Simulation summary

At the r²SCAN level, TiNbC2 (space group R-3m) (spin-orbit: if heavy) shows a resistivity at 300 K of a square wire 8 nm wide in r2SCAN, with any correction for spin-orbit coupling of 32.7 μΩ cm.